First-principles data

Task: estimate the PET-OMAD-S (machine-learned potential) result for SrAgIn in Imm2 (-0.75% biaxial strain in the (001) plane).
Answer: lowest optical phonon frequency at Γ (imaginary shown as negative) 59.23 cm⁻¹

Task: estimate the GGA-PBEsol result for Pt2Zr2S2Te5Se in #8.
Answer: lattice parameter along the a axis 12.23 Å, lattice constant b 7.490 Å, unit-cell parameter c 8.769 Å, crystallographic density Dx 7.766 g/cm3, average nearest-neighbor distance 2.582 Å and angle β between the conventional lattice vectors a and c 133.9 degrees

Task: estimate the r2SCAN+SOC result for the titanium niobium nitride Ti2Nb2N3 in #139.
Answer: near-Fermi-level density of states (DOS, window half-width ≈ 0.2 eV) 0.457 states/eV per atom

Task: estimate the HSE result for La3ZnCd intermetallic in #63.
Answer: ΔHf -0.28 eV atom⁻¹

Task: estimate the rVV10 result for TaSn3S5Se3 in Pm.
Answer: ⟨d⟩ from the Ta site to its 6 NNs 2.576 Å

Q: What does PET-OMat-S (machine-learned potential) give for the scandium nickel phosphide Sc2NiP in #38 (remark: without LO-TO splitting)?
A: The maximum zone-center phonon frequency (no LO-TO splitting) is 324 cm⁻¹.

Task: estimate the HISS result for the lanthanum copper silicide LaCu2Si in #166.
Answer: elastic tensor component C13 51.62 GPa, elastic tensor component C33 129.4 GPa, elastic tensor component C44 27.97 GPa, Poisson's ratio (Hill) 0.292, speed of sound (longitudinal, polycrystalline) 4.764 km s⁻¹ and transverse acoustic velocity vT in polycrystalline form 2.581 km s⁻¹

Q: What does HSE give for AuNiIn in F-43m (on the lattice of AuAgIn) (remark: doubtful: a missing or small moment may come from starting with too little spin, or none)?
A: The magnetic moment per atom is 0.00 μB per atom.

Task: estimate the AM05 result for SrMgAgZn intermetallic in #160.
Answer: ΔHf -0.16 eV atom⁻¹

Q: What does PET-OMat-S (machine-learned potential) give for MoNi6Al in P4/mmm?
A: The volume per atom is 11.5 A^3/atom.

Task: estimate the B3PW91 result for the barium lead telluride BaPbTe2 in #166 (using the BaCaTe2 cell parameters).
Answer: calculated smallest valence-to-conduction band gap at the same k-point 2.634 eV

Q: What does GGA-PBEsol give for gamma-trisilicon tetranitride in #227 (+1% (111) biaxial strain)?
A: The lowest optical phonon frequency at Γ (imaginary shown as negative) is 303.0 cm⁻¹.

Task: estimate the GGA-PBEsol result for InAl2As2Sb in Pm.
Answer: volume per atom 26.3 A^3/atom

Task: estimate the GW (G0W0@r2SCAN) result for the mercury indium lead bromide HgIn2PbBr4 in #12.
Answer: calculated E_gap 2.17 eV

Q: What does GLLB-SC give for MgHgS2 in P-4m2?
A: The hole effective mass mh* harmonically averaged over directions is 0.485 m0.

Task: estimate the GGA-PBEsol result for In2CO in #122 (remark: without LO-TO splitting).
Answer: maximum zone-center phonon frequency (no LO-TO splitting) 641 cm⁻¹

Q: What does r²SCAN give for FeCu2Ga4 intermetallic in #139 (remark: doubtful: a missing or small moment may come from starting with too little spin, or none)?
A: The lowest optical phonon frequency at Γ (imaginary shown as negative) is 74.08 cm⁻¹.

Q: What does r²SCAN give for CTi2 in P-3m1?
A: The ρ × λ parallel to the c axis is 24.95 10⁻¹⁶ Ω m².

Q: What does GGA-PBEsol give for RbCsGeCl4 in #107?
A: The ΔHf is -1.57 eV atom⁻¹.

Q: What does GGA-PBEsol give for ZrTaAu8 intermetallic in #65 (remark: without LO-TO splitting)?
A: The maximum zone-center phonon frequency (no LO-TO splitting) is 219 cm⁻¹.

Task: estimate the PET-OMat-S (machine-learned potential) result for BaAg4La in F-43m.
Answer: lowest optical phonon frequency at Γ (imaginary shown as negative) 50.11 cm⁻¹

Q: What does HSE give for Ni4AgAl5 in P4/mmm?
A: The ΔHf is -0.59 eV atom⁻¹.

Q: What does HISS give for In4BP2Sb3 in #160?
A: The volume per atom is 27.2 A^3/atom.

Q: What does HSE06+BSE give for SiS2 in P42/nmc (on the lattice of GeS2)?
A: The Eb^exc of the direct-exciton ground state is 0.405 eV.

Q: What does r²SCAN give for the strontium vanadium fluoride SrVF6 in #166 (using the BaVF6 cell parameters)?
A: The magnetic moment per atom is 0.12 μB per atom.

Task: estimate the MACE-MPA-0 (machine-learned potential) result for HfZrMg10 intermetallic in #12.
Answer: ΔHf 0.08 eV atom⁻¹

Task: estimate the AM05 result for the lead cadmium selenide Pb6CdSe7 in #139 (+0.5% (110) biaxial strain).
Answer: calculated smallest valence-to-conduction band gap at the same k-point 0.623 eV

Task: estimate the GGA-PBEsol result for KC2S2 in #139.
Answer: εs 6.3

Task: estimate the r²SCAN result for GeSe2O6 in #14.
Answer: average high-frequency dielectric constant 3.331 and direction-averaged n(0) 1.825

Task: estimate the HSE result for the potassium sodium phosphide KNa2P in #59 (+0.75% (001) biaxial strain).
Answer: calculated smallest valence-to-conduction band gap at the same k-point 0.870 eV, strain energy Es 0.328 meV atom⁻¹ and mean biaxial stress (tension positive) 0.249 GPa

Q: What does r²SCAN give for Al2NP in #26 (under 4 GPa pressure)?
A: The first-shell Al bond distance (max.) is 1.959 Å and the volume strain εV is -2.785 %.

Task: estimate the GGA-PBEsol result for Au2Cu2SnSb in I4mm (-2% biaxial strain in the (001) plane).
Answer: volume per atom 17.8 A^3/atom